First-principles data

Compound, System, Functional, Remark, Work function of the uncoated surface [eV]
unmodified iridium (111), "ordered monolayer of the carboxylic acid C5H10O2 (R-COOH → RCOO* + ½ H2, R = butyl), 5.24 molecules/nm², 1 per cell", BEEF-vdW on rev-vdW-DF2 geometries, not checked against measurements, 5.72
bare NiAl(110), "ordered monolayer of the amine C10H6F17N (R-NH2 → RNH2*, R = 1H,1H,2H,2H-perfluorodecyl), 2.89 molecules per nm², 1 per cell", optB88-vdW on rev-vdW-DF2 geometries, not checked against measurements; noisy by about 0.05 eV, 4.90